## SnZrSe$_4$, freestanding sheet, uniaxial strain of -1.2% in the sheet plane, transverse to the shortest primitive vector
PBE results
work function: 5.86 eV

## lead iodide, freestanding sheet
PET-OMat-S (machine-learned potential) results
remark: without LO-TO splitting
highest zone-center phonon frequency: 115 cm-1

## Ag2Pb (Fm-3m)
PET-MAD-S 1.6 (machine-learned potential) results
lowest optical phonon at the zone centre (negative if imaginary): 72.50 cm⁻¹

## FeNi2Pt (Pmmm)
PET-OMat-S (machine-learned potential) results
volume: 12.4 Å³/atom

## OsHfSi (#189), ε_[11$\bar{2}$0] = +1.2%, uniaxial
r2SCAN results
remark: doubtful: the average over energy may be far from the value at the Fermi level itself, and can even change the other way
density of states within about 0.2 eV of the Fermi level: 0.409 states/eV per atom

## PtSrAs (#194)
PBE results
volume: 24.2 Å³/atom

## Mg3Zn5Te8 (Pmm2), Pmm2 order with 25% unlike pairs
PBEsol results
volume: 29.9 Å³/atom

## K$_2$SeBr$_3$I$_3$ (#160)
HSE06@PBE results
theoretical smallest direct gap: 1.948 eV

## aluminum niobate (#14), pressure: 3 GPa
PW91 results
hole mass (harmonic mean over directions): 1.577 m_e

## NbHfN$_2$ (#187)
PBEsol results
density of states within about 0.2 eV of the Fermi level: 0.339 states/eV per atom
mean Fermi velocity: 4.702 10⁵ m/s

## Mg6SSe5 (R3)
r²SCAN+D3(BJ) results
volume: 25.2 Å³/atom

## W2MoO9 (Cmmm), +2.25% biaxial strain in the (001) plane
r2SCAN results
theoretical band gap: 0.49 eV

## TiSnSe4 (P3m1), +1.5% uniaxial strain along [0001]
PBE+D3(BJ) results
mean transverse strain: -0.166 %

## GaIn$_5$Se$_6$, freestanding sheet
PBE0@PBE results
theoretical smallest direct gap: 2.943 eV

## WSbO$_4$ (#88), cell parameters taken from WBiO$_4$
PBEsol results
density of states within about 0.4 eV of the Fermi level: 0.440 states/eV per atom

## AgInF$_2$Cl$_2$ (#99), pressure: 2 GPa
PBE+D3(BJ) results
density of states within about 0.2 eV of the Fermi level: 0.199 states/eV per atom